Calculated properties

| Crystal | Symmetry | Case | Method | Energy relative to the P-6m2 ordering with 12% unlike pairs [meV atom⁻¹] |
|---|---|---|---|---|
| MoCrP2 | P-6m2, no. 187 | P-6m2 configuration, 19% heteroatomic pairs | PET-OMat-S (machine-learned potential) | -2.786 |